Calculated properties

At the PET-OMat-S (machine-learned potential) level, a neutral vacancy on the Cl sublattice in zincblende LiCl (54-atom simulation cell, Cl-rich chemical potentials) shows a defect formation energy of 3.5 eV.

According to GGA-PBEsol, Au2SeSO8 [P-4] (remark: doubtful: the average over energy may be far from the value at the Fermi level itself, and can even change the other way) has a near-Fermi-level density of states (DOS, window half-width ≈ 0.4 eV) of 0.442 states/eV per atom.

At the r2SCAN+SOC level, a neutral vacancy on the Pd sublattice in palladium indium oxide (Pd$_{2}$InO$_{4}$) [I4$_{1}$/a, No. 88] (supercell size: 28 atoms) shows a near-Fermi-level density of states (DOS, window half-width ≈ 0.4 eV) of 0.593 states/eV per atom.

At the PBE0 level, an As-on-Sb substitution (13-fold site) in titanium iron antimonide (Ti$_{2}$Fe$_{3}$Sb$_{2}$) [R3m, No. 160] (substituted fraction x = 1/8) shows a theoretical largest gap near E$_{F}$ of 2.419 eV and a theoretical highest occupied to lowest unoccupied eigenvalue gap of 2.419 eV.

At the HSEsol level, a neutral Yb vacancy (site 3 of 3) in Yb5Ag3 [Fmmm] (32-atom cell) shows a near-Fermi-level density of states (DOS, window half-width ≈ 0.4 eV) of 0.515 states/eV per atom.

At the HSE level, a Ba-on-La substitution in lanthanum copper antimonide (La$_{3}$Cu$_{3}$Sb$_{4}$) [I$\bar{4}$3d, No. 220] (substituted fraction x = 1/12) shows a theoretical largest gap near E$_{F}$ of 0.475 eV and a theoretical highest occupied to lowest unoccupied eigenvalue gap of 0.000 eV.

According to optPBE-vdW, the (010) surface of SrPdNiAl5 [Imm2] (10.8 Å film) has a near-Fermi-level density of states (DOS, window half-width ≈ 0.2 eV) of 0.530 states/eV per atom.

According to HSE12s, the (11-20) surface of FrLuSe2 [R-3m] (6.2 Å film) has an electron affinity χ of 2.1 eV.

According to HSE, a slab model of the (100) surface of FePd$_{2}$Cu intermetallic (film thickness ca. 8 Å, Miller indices {110} in the underlying tetragonal lattice, Ni substitution at the outermost Cu positions) (remark: doubtful: the cells may be in different spin or electronic states, so their differences needn't come from the stated change) has a total magnetic moment per atom of 1.1 μB/atom.

At the PET-OMat-S (machine-learned potential) level, MoMn2Al [P4/mmm] shows an isotropic shear modulus μ (Hill approximation) of 95.22 GPa, a Young's modulus (Voigt–Reuss–Hill average) of 247.2 GPa, an elastic constant C$_{11}$ of 333.0 GPa, an elastic constant C$_{12}$ of 118.7 GPa, an elastic constant C$_{13}$ of 146.7 GPa and an elastic constant C$_{33}$ of 346.5 GPa.

According to HSE, a slab model of the (001) surface of CeTeCl (~8 Å thick, outermost Te replaced by Se) (remark: doubtful) has an electron affinity χ of 4.2 eV.

According to vdW-DF2, Na substituting for Ba (site 2 of 2) in 9R-BaRuO3 [R-3m] (1 in 6) (remark: doubtful: it includes the strain energy of another functional's geometry) has a ΔE$_{sub}$ of 3.5 eV.

At the GGA-PBEsol level, the (010) surface of Cd3S2Se [Fdd2] (18.8 Å film) shows an electron affinity χ of 4.7 eV.

At the r2SCAN+SOC level, the (11$\bar{2}$0) surface plane of SrCa$_{2}$Mg$_{2}$Ga$_{2}$ intermetallic [R$\bar{3}$m, No. 166] (7.3 Å slab) (remark: doubtful: it includes the strain energy of another functional's geometry) shows a surface energy per unit area of 0.8 J m-2.

At the rVV10 level, cobalt platinum selenide (CoPtSe$_{4}$) [P2/m, No. 10] shows a near-Fermi-level density of states (DOS, window half-width ≈ 0.2 eV) of 0.379 states/eV per atom, an isotropic shear modulus μ (Hill approximation) of 30.78 GPa, a Young's modulus (Voigt–Reuss–Hill average) of 79.26 GPa and a polycrystalline Poisson's ratio ν (Hill average) of 0.287.

According to r²SCAN, Ti$_{3}$Co$_{2}$Cu$_{3}$ intermetallic [P$\bar{6}$2m, No. 189] has a near-Fermi-level density of states (DOS, window half-width ≈ 0.2 eV) of 0.573 states/eV per atom.